First-principles data

Crystal & Case & Theory & Remark & Activation energy [eV] \\
\hline
bare TiN(100) & reaction C7H5O2* → C7H5O* + O* at a full inhibitor layer of benzoic acid (bound by PhCOOH → C7H5O2* + ½ H2; 5.6 per nm²), 1.78 nm² cell & RPBE//r2SCAN+rVV10 & r2SCAN+rVV10 missed its lab check on layers' densities and losses & 2.92 \\